Simulation summary

At the LAK on r2SCAN geometries level, a Ga atom (bonded to 4 O; 2.71 Å from the defect) at an O vacancy holding one H (charge +1; as H on metal; the missing O was bonded to 3 Ga; nearest metals Ga at 1.6 Å, Ga at 2.2 Å, Ga at 2.7 Å, Zn at 3.2 Å and Ga at 3.5 Å) in gallium zinc oxide (amorphous, 2 Ga per 1 Zn) (remark: such values missed their lab check; a learned potential made the glass) shows a ⁷¹Ga quadrupole coupling constant (C_Q) of 41.7 MHz.
According to RPBE, RuO2 (ruthenium oxide) (P4_2/mnm) (rutile-type, (110)[001] shear, all other stress components relaxed) (remark: past the first instability in r2SCAN) has a Cauchy shear stress τ under 25.2% shear deformation of 23.7 GPa.
At the hybrid DFT (HSE06) level, B on Si's site next to C on Si's site in beta-Si3N4 (P63/m) (net spin 2 μB at charge +1 and 1 μB at charge 0, in a metastable form at charge +1) (remark: from an extrapolated curve; such barriers missed their lab check, and real ones can be far lower) shows a Marcus barrier for hole capture in charge state 0 of 0.08 eV.
According to DFT (r2SCAN), Cl in place of Ti at the coincidence-lattice heterointerface of C54 TiSi2(001) and N-terminated wurtzite AlN(000-1) (on Ti site 2.4 Å from the interface plane, solute coverage 1 atom/0.79 nm², coincidence of 4:9 surface cells, twist angle 0.1°, in-plane strain in AlN of 2.5% and 1.9%, axes ordered a < b < c) (remark: not checked against measurements; an idealized interface, with no sites tried inside the AlN; the solute relaxes over 1 Å off that site) has a segregation energy E_seg (zero: solute substituting in bulk TiSi2, negative: bound) of -2.83 eV.
At the r2SCAN+rVV10 level, a substrate-free ZrO2 film 6 cation layers thick, cut parallel to the (101) plane of the tetragonal P42/nmc crystal (indexed on a 3.6 × 3.6 × 5.2 Å cell, with 2 H2O taken up on each face, doped with 1 Ge for Zr per 45 Å² cell, dopants in the second cation layer) (remark: not checked against measurements) shows an average bond-vector change from doping in cation layer 1, counting from the doped side of 0.50 Å, an average bond-vector change from doping in cation layer 2, counting from the doped side of 0.28 Å, an average bond-vector change from doping in cation layer 3, counting from the doped side of 0.15 Å, an average bond-vector change from doping in cation layer 4, counting from the doped side of 0.05 Å, an average bond-vector change from doping in cation layer 5, counting from the doped side of 0.02 Å and an average bond-vector change from doping in cation layer 6, counting from the doped side of 0.02 Å.
According to HISS, an O vacancy near the interface of a-HfO2 on ML WS2 (3.2 Å into the amorphous HfO2 from interface 1, total charge 0, reaction: among the atoms of the O vacancy + H2, a step that breaks Hf-H and forms Hf-H) (remark: one path at one site in one model; the start was held apart, and is no minimum; not checked against measurements) has an initial-state energy, EIS, with the lone neutral site and H2 in the gas phase as the energy zero of -0.26 eV.
At the harmonic transition-state theory on RPBE//rev-vdW-DF2 level, the dissociation of adsorbed Rh(acac)3 into adsorbed Rh(acac)2 and adsorbed acac on Rh(100) (acac: acetylacetonate) (remark: DFT didn't follow the whole path) shows a log10 of the reverse rate coefficient in s⁻¹ per surface site at 300 °C, for unit coverages of the reacting species of 0.5 and a reactive sticking coefficient at 300 °C (log10) of -22.5.
At the binary-encounter-Bethe (BEB) theory on G0W0 levels//ωB97X-D3(BJ) level, gaseous SnH2(iPr) (name: dihydrido(isopropyl)tin) (remark: not checked against measurements) shows an electron energy at which the ionization cross section peaks of 63 eV.